Task: estimate the ωB97M-V//ωB97X-D3(BJ) result for gaseous SiF4 (name: silicon tetrafluoride) (remark: unsure, as CCSD(T) disagrees).
Answer: IP_ad 15.12 eV